According to G0W0 from r2SCAN, Cd$_2$P$_2$O$_7$ [C2/m, No. 12] has a calculated band gap by G0W0 of 6.00 eV.

According to r²SCAN, TiCl [Fm-3m] has a largest atomic moment of 1.90 μB, a magnetisation of 0.00 T, a size of the spin polarisation at Fermi level of 0.00 % and a lead of parallel spins over the best other order of -367.2 meV per magnetic atom.

At the r²SCAN level, the neutral point defect V$_{\mathrm{Cu}}$ in Cu$_3$LiS$_3$ [R3m, No. 160] (under copper-rich conditions) shows a formation energy of 0.99 eV.

At the HSE06 with spin-orbit coupling level, Zn4TeSe3 [Pmm2] shows a calculated band gap of 1.89 eV.

At the r²SCAN level, In$_2$AcSr [Fm$\bar{3}$m, No. 225] shows a density of 6.62 g/cm³, an energy above competing phases of 37 meV/atom, a cohesive energy of 3.08 eV/atom and a states at Fermi level of 0.67 per eV per atom.

According to r²SCAN, SnAl$_3$Ba(100) surface [I4mm, No. 107] has a work function of 3.58 eV.

According to r²SCAN, ZrOSe [P2$_1$3, No. 198] has a bulk modulus of 133 GPa.

At the r2SCAN+D4 level, ZnLa$_2$O$_4$ [Pnma, No. 62] shows a density of 5.66 g/cm³ and an energy above competing phases of 48 meV/atom.

At the r²SCAN level, Zr$_4$SiC$_2$(130) surface [Cmcm, No. 63] shows an adsorption energy of whole NH3 in r2SCAN of -1.10 eV.

According to r²SCAN, CoZr$_2$As(10$\bar{1}$) surface [P2$_1$/m, No. 11] (remark: on (10−1), nearest to Co and Zr) has an energy of H2's fragments side by side in r2SCAN of -1.03 eV.

According to r2SCAN+rVV10, GdHCl$_2$ [P2$_1$/m, No. 11] has a barrier to sliding of 2.32 meV/Å².

At the the study of a defect (r2SCAN+rVV10, against HSE06's band edges) level, the point defect C$_{\mathrm{i}}$ in SnIn$_2$MgAs$_4$ [I$\bar{4}$2m, No. 121] shows a defect's formation energy in mid-gap, under the growth that favours it of 4.54 eV and an interstitial's formation energy in mid-gap, from its element of 4.54 eV.

According to r2SCAN+rVV10, GaNaK$_2$P$_2$ [Ibam, No. 72] has a bulk modulus of 29 GPa.

According to r²SCAN, Co$_7$Si$_{16}$Bi [Fm$\bar{3}$m, No. 225] has a net magnetic moment of 0.00 μB/atom.

According to r2SCANh, cation-ordered wurtzite WZn$_3$N$_4$ has a net magnetic moment of 0.00 μB/atom.

At the revTPSS level, NiSi$_2$ [Fm$\bar{3}$m, No. 225] shows a density of 4.92 g/cm³ and a states at Fermi level of 0.30 per eV per atom. When it is measured, the density is 4.84 g/cm³ (C1 (CaF2 type)).

At the r²SCAN level, ZnCa$_2$P$_2$ [Cmc2$_1$, No. 36] shows a density of 3.14 g/cm³, an energy above competing phases of -65 meV/atom and a cohesive energy of 3.65 eV/atom.

At the r²SCAN level, SnCa [Cmcm, No. 63] shows a density of 4.35 g/cm³, an energy above competing phases of -44 meV/atom, a cohesive energy of 3.42 eV/atom and a states at Fermi level of 0.41 per eV per atom.

According to r²SCAN, Zr$_6$CN [P$\bar{3}$1c, No. 163] has a formation energy of -0.74 eV/atom.

At the r²SCAN level, the point defect Co$_{\mathrm{i}}$ in Nb$_8$SrO$_{14}$ [Pbam, No. 55] (remark: may include the filling of a band) shows a binding energy of one added Co atom of -1.77 eV.

According to r²SCAN, Ti6GeN [R-3m] has a density of 5.10 g/cm³, an energy above competing phases of 84 meV/atom, a cohesive energy of 5.31 eV/atom and a states at Fermi level of 0.44 per eV per atom.

At the HSEsol level, Ba7ZnAs16S32 [P1] shows a density of 3.74 g/cm³ and an energy above competing phases of 73 meV/atom.

At the HSE level, IrAsTe [P2$_1$3, No. 198] shows a calculated least direct gap of 2.01 eV.

According to r²SCAN, BaAu5Ga3 [Cmcm] has a volume of 21.0 Å³/atom.